Simulation summary

* CCo2NiSc in P4/mmm: HSE near-Fermi-level density of states (DOS, window half-width ≈ 0.4 eV) 0.290 states/eV per atom
* MnMo6Te6 in C2/m, neutral molybdenum self-interstitial (Mo_i), simulation box of 26 atoms: rVV10 (remark: not the ground state; doubtful) near-Fermi-level density of states (DOS, window half-width ≈ 0.4 eV) 0.490 states/eV per atom, spin polarization P close to the Fermi level -4.38 %, net spin magnetisation per cell 6.154 μB, largest on-site spin moment 3.517 μB